Q: What does GGA-PBEsol give for Mn2Fe2Ge2N (space group C2/m, #12)?
A: The mean distance from the Mn site to its 2 nearest neighbours is 1.869 Å.